Computed values

Formula & Space group & System & Functional & Computed Eg [eV] & observed \\
\hline
MgSiN2 & P3m1 & - & GW (G0W0 from PBE) & 2.8 & MgSiN2 (Pna21): band gap = 5.6 eV (X-ray emission and absorption) \\
ordered In0.75Al0.25Sb & Pmmm & - & GGA-PBE & 0.0 & - \\
Au3Ag2In2Sn3 & Pm & at 3 GPa & r²SCAN & 0.0 & - \\
SnGe3Te4 & Cm & -1% biaxial strain in the (001) plane & MS2 & 0.3 & - \\
GaB3N2P2 & Cm & - & HSE06@PBE & 1.3 & - \\
BiAgCs2IBr5 & I4mm & pressure: 6 GPa & HSE06@PBE & 1.5 & - \\
NiRuGe2 & Pmn2_1 & - & r2SCAN+rVV10 & 0.0 & - \\
In2SiGeO7 & Cm & uniaxial strain ∥ [001]: +0.8% & GGA-PBE & 2.5 & - \\
marcasite-type RuAs2 & Pnnm & +0.8% biaxial strain in the (001) plane & MS2 & 0.6 & unstrained RuAs2 (Pnnm): optical gap = 0.8 eV (300 K, direct, approximate) \\
C & - & sheet, +1% uniaxial strain in its plane, at right angles to a shortest lattice vector, other dimensions held & HSE & 0.0 & - \\
Ge11Sn & P3m1 & - & revPBE+SOC & 0.0 & - \\
Ga3P2N & - & 2D sheet & r²SCAN & 1.5 & - \\
V2NaS4 & P2/m & - & GGA-PBEsol & 0.0 & - \\
LiBaAs & P-6m2 & +2.4% biaxial strain in the (0001) plane & HSE & 1.2 & - \\
ordered Ge0.5Si0.5O2 & Cmmm & uniaxial strain ∥ [010]: +3% & GW (G0W0 from PBEsol) & 4.8 & - \\
WTiN2 & P-6m2 & +1% (0001) biaxial strain & GGA-PBEsol & 0.0 & - \\